Calculated properties

compound & symmetry & system & theory & result \\
\hline
Al$_{4}$AsS$_{3}$ & I4/mmm & +3.6% axial strain in the [001] direction & HSE06 & frequency of the lowest Γ-point optical mode (negative values denote imaginary frequencies) -128.4 cm⁻¹ \\
SrPbO$_{3}$ (strontium lead oxide) & R$\bar{3}$ & - & PBEsol & frequency of the lowest Γ-point optical mode (negative values denote imaginary frequencies) 98.08 cm⁻¹; mean clamped-ion dielectric constant 4.801; orientationally averaged refractive index in the long-wavelength limit 2.191; n$_{e}$ − n$_{o}$ -0.209 \\
PbCd$_{2}$ZnSe$_{4}$ (lead cadmium zinc selenide) & Pm & - & PBEsol & frequency of the lowest Γ-point optical mode (negative values denote imaginary frequencies) 18.52 cm⁻¹ \\
Au6LiAg & Cmmm & - & MACE-MPA-0 (machine-learned potential) & frequency of the lowest Γ-point optical mode (negative values denote imaginary frequencies) 45.65 cm⁻¹ \\
Nb4Mn & I4/m & +2% biaxial strain in the (001) plane & HSE06 & frequency of the lowest Γ-point optical mode (negative values denote imaginary frequencies) 149.4 cm⁻¹ \\
Mg$_{2}$ZrCu$_{4}$Ge (magnesium zirconium copper germanide) & P4/mmm & - & HSE06 & frequency of the lowest Γ-point optical mode (negative values denote imaginary frequencies) 70.22 cm⁻¹ \\
chalcopyrite CuAlTe$_{2}$ & - & biaxial ε$_{∥}$ = +1.5%, (100) plane & PBEsol & frequency of the lowest Γ-point optical mode (negative values denote imaginary frequencies) 58.49 cm⁻¹ \\
Tl$_{2}$CuSbS$_{4}$ & I$\bar{4}$2m & - & WC & frequency of the lowest Γ-point optical mode (negative values denote imaginary frequencies) 10.06 cm⁻¹ \\